Simulation summary

Formula, Space group, Method, Result
Co1 Ga1 V2, P4/mmm, DFT (r2SCAN), density of states within about 0.4 eV of the Fermi level 1.040 states/eV per atom
Ce1 O6 Ti2, P-31m, MACE-MPA-0 (machine-learned potential), elastic constant C44 48.78 GPa; Poisson's ratio (Hill average) 0.333; longitudinal speed of sound in a polycrystal 6.867 km/s; transverse speed of sound in a polycrystal 3.439 km/s; elastic Debye temperature 496.4 K